Calculated properties

Formula  System  Functional  Remark  Bond dissociation energy at 0 K [eV]
gas-phase dissociation BuPO3H2 → CH3CH2CH2CH2P(O)OH + OH  parent molecule: butylphosphonic acid  r2SCAN-D4//ωB97X-D3(BJ)  not checked against measurements  4.85
removal of one chlorine atom from an isolated CH3CCl3 molecule to leave CH3CCl2  parent molecule: 1,1,1-trichloroethane  CCSD(T)//ωB97X-D3(BJ)  not checked against measurements  3.14
gas-phase dissociation Ru(allyl)(CO) → Ru(allyl) + CO  -  r2SCAN-D4//ωB97X-D3(BJ)  not checked against measurements  2.55
removal of one bromine atom from an isolated PClBr2 molecule to leave PClBr  -  PBE0-D3(BJ)//ωB97X-D3(BJ)  not checked against measurements  2.59
the gas-phase dissociation GeF(NH2)2 → Ge(NH2)2 + F  -  r2SCAN-D4//ωB97X-D3(BJ)  not checked against measurements  3.44
removal of one hydrogen atom from an isolated MgHCl molecule to leave MgCl  -  B2GP-PLYP-D3(BJ)//ωB97X-D3(BJ)  not checked against measurements  2.82
gas-phase dissociation SiBr(OMe)2 → Si(OMe)2 + Br  -  PBE0-D3(BJ)//ωB97X-D3(BJ)  not checked against measurements  2.24
removal of one fluorine atom from an isolated MoF2Cl2 molecule to leave MoFCl2  -  PBE0-D3(BJ)//ωB97X-D3(BJ)  not checked against measurements  4.53